compound & space group & theory & result & measured \\
\hline
UB2 & P6/mmm & r²SCAN & ħω_p 4.76 eV; √⟨v_F²⟩ 3.90 ×10⁵ m/s; ρ$_0$ × λ 9.39 ×10⁻¹⁶ Ω m²; smallest principal plasma frequency 4.44 eV; ω$_p$,max 4.91 eV; resistivity scaling figure of merit ρλ for the best axis 9.06 ×10⁻¹⁶ Ω m² & - \\
ScGaO$_3$ & No. 62 & r²SCAN shifted to the HSE06 gap & n$_a$(589 nm) 2.09; index of refraction along b at a wavelength of 589 nm 2.03; index of refraction along c at a wavelength of 589 nm 2.08 & - \\
FePaF$_6$ & No. 71 & r²SCAN+U & spontaneous magnetization 0.37 T & - \\
YHf2Sn & Cmcm & r²SCAN & total spin magnetic moment with spin-orbit coupling 0.16 μB per formula unit & - \\
LiHf$_2$Al$_9$ & No. 123 & r²SCAN & average Bader charge of Li 0.85 e; average Bader charge of Hf 0.69 e; average Bader charge of Al -0.25 e & - \\
LaC$_2$AtO$_6$ & No. 15 & r²SCAN & formation enthalpy -1.90 eV/atom & - \\
C$_{14}$H$_{12}$N$_2$O$_8$ & No. 2 & r²SCAN+rVV10 shifted to the HSE06 gap & n(0) 1.77; high-frequency dielectric constant ε$_∞$ 3.14; refractive index at a wavelength of 589 nm 1.82; birefringence in the long-wavelength limit 0.491; 589 nm birefringence 0.541; Abbe number 22 & - \\
Y$_5$Fe$_2$Cu & No. 140 & r²SCAN & spontaneous magnetization 0.11 T; spin polarisation at the Fermi level -9 % & - \\
Sc$_4$Ru$_2$PdZn & No. 166 & r²SCAN & ε$_1$ at 633 nm -2.2; imaginary permittivity ε″ at 633 nm 13 & - \\
Cm4Po3S4 & C2/m & r²SCAN+rVV10 & magnitude of the Cm spin magnetic moment with spin-orbit coupling 6.50 μB & - \\
GaCr$_3$TiSe$_8$ & No. 160 & r²SCAN & shear modulus G 32.4 GPa; Young's modulus E 81.7 GPa; Poisson's ratio σ 0.26; crystal density 5.29 g cm⁻³; bulk modulus −V(∂P/∂V) 57.1 GPa; universal anisotropy index (5G_V/G$_R$ + K$_V$/K$_R$ − 6) 0.27 & - \\
MgSeO$_4$ & No. 82 & r²SCAN & formation enthalpy -1.49 eV/atom & MgSeO4 (phase not stated): formation enthalpy -968.51 kJ/mol (298 K) \\
C$_{16}$H$_{16}$N$_2$O$_2$Pd & No. 14 & r²SCAN+rVV10 & calculated band gap 2.22 eV & - \\
MgMo$_3$S$_4$ & No. 2 & r²SCAN + SOC & magnitude of the valence-band spin splitting 0.00 meV; spin-splitting parameter α of the valence band 0.00 eV Å; SOC-induced conduction-band spin splitting 0.00 meV; conduction band spin splitting parameter α$_c$ 0.00 eV Å & - \\
NaRu(CO$_3$)$_2$ & No. 148 & r²SCAN & effective mass of electrons 9.10 m0 & - \\
CdHfTeO$_6$ & No. 163 & r²SCAN & energy separation between the two highest valence bands 0.04 eV & - \\
SrPtIn$_4$ & No. 63 & r²SCAN & average Bader charge of Sr 1.35 e; average Bader charge of Pt -1.47 e; average Bader charge of In 0.03 e & - \\
La$_2$Cu$_{15}$Al$_2$ & No. 166 & r²SCAN & ħω_p 3.56 eV; √⟨v_F²⟩ 3.53 ×10⁵ m/s; ρ$_0$ × λ 15.1 ×10⁻¹⁶ Ω m²; smallest principal plasma frequency 3.34 eV; ω$_p$,max 3.96 eV; resistivity scaling figure of merit ρλ for the best axis 13.0 ×10⁻¹⁶ Ω m² & - \\
C$_{12}$H$_8$Cl$_2$FeO$_4$S$_8$ & No. 2 & r²SCAN+rVV10 & E$_{hull}$ 231 meV/atom; E$_{coh}$ 4.67 eV/atom; crystal density 2.04 g cm⁻³ & - \\
LiThPdGe$_2$ & No. 119 & r²SCAN & absolute value of the nuclear quadrupole coupling constant of thorium 804 MHz; highest ν$_{NQR}$(Th) 241 MHz; EFG V$_{zz}$ (Pd) -2.23 ×10²¹ V/m²; EFG asymmetry parameter η at the Pd site 0.00; absolute value of the nuclear quadrupole coupling constant of palladium 35.5 MHz; highest ν$_{NQR}$(Pd) 10.7 MHz & - \\
YFeSb$_2$ & No. 129 & r²SCAN & partial DOS of Y 4d states at E$_F$ per eV and Y atom 0.18; partial DOS of Fe 3d states at E$_F$ per eV and Fe atom 0.69; partial DOS of Sb 5s states at E$_F$ per eV and Sb atom 0.027; partial DOS of Sb 5p states at E$_F$ per eV and Sb atom 0.20 & - \\
ZnInAsTe & R3m & GW (G₀W₀@r²SCAN) & calculated band gap 1.12 eV & - \\
La$_2$NpPuN$_6$ & No. 14 & r²SCAN & E$_{hull}$ 13 meV/atom; E$_{coh}$ 5.85 eV/atom; crystal density 9.31 g cm⁻³; formation energy per atom including spin-orbit coupling -1.494 eV/atom & - \\
Ca$_4$Ag$_5$Au$_2$ & No. 10 & r²SCAN & per-atom electron population of the occupied Ag(4d) states 9.9; barycentre of the filled part of the Ag 4d band referenced to the Fermi energy -5.00 eV; per-atom electron population of the occupied Au(5d) states 9.8; barycentre of the filled part of the Au 5d band referenced to the Fermi energy -4.95 eV & - \\